Q: What does GGA-PBEsol give for ordered BaZr0.5Ti0.5O3 (Fm-3m)?
A: The cell volume per atom is 13.5 Å^3/atom.

Q: What does r2SCAN+SOC give for ordered Zr0.5Ti0.5Sb (P21)?
A: The cell volume per atom is 21.3 Å^3/atom.